Calculations on hexagonal KBaCd2Tl2 in P63/mmc, hexagonal with r²SCAN yield a formation energy of -0.27 eV per atom.

Calculations on CrOI in Pmmn with GGA-PBE yield a volume of 22.4 Å³ per atom.

Calculations on Hg2SO4 in P2/c with GGA-PBE yield a net magnetic moment of 0.00 μB per atom.

With r2SCAN+U, we obtain for trigonal BaFe2O4 in P-31m, trigonal a net magnetic moment of 0.00 μB per atom.